Simulation summary

r2SCAN+D3(BJ) predicts that ReS2Se2W (Pm, monoclinic) has a ΔEf of -0.59 eV/atom. DFT-PBEsol predicts that Mg3O4Ta (Cmmm, orthorhombic) has a ΔEf of -2.26 eV/atom. WC predicts that ordered ZnS0.2Te0.8 (Imm2, orthorhombic) (remark: doubtful: it includes the strain energy of another functional's geometry) has a ΔEf of -0.46 eV/atom. DFT (r2SCAN) gives AlAsNa (C2/m, monoclinic) a ΔEf of -0.55 eV/atom. DFT-PBEsol predicts that In4P2AsSb (Pmm2) has a ΔEf of -0.14 eV/atom. optB86b-vdW gives Cr2Au5Si (Pbam) (remark: not the ground state; doubtful: it includes the strain energy of another functional's geometry) a ΔEf of 0.12 eV/atom. DFT (r2SCAN) gives Co2Si3Y3 (C2/m, monoclinic) a ΔEf of -0.59 eV/atom. TPSS predicts that Pb4SSeTe2 (Fmmm, orthorhombic) (remark: doubtful: it includes the strain energy of another functional's geometry) has a ΔEf of -0.47 eV/atom.